First-principles data

Task: estimate the r²SCAN+rVV10 result for triclinic C5H14AsF3O2P2 in #2.
Answer: stiffness coefficient c45 1.5 GPa, stiffness coefficient c46 -1.3 GPa and stiffness coefficient c56 0.7 GPa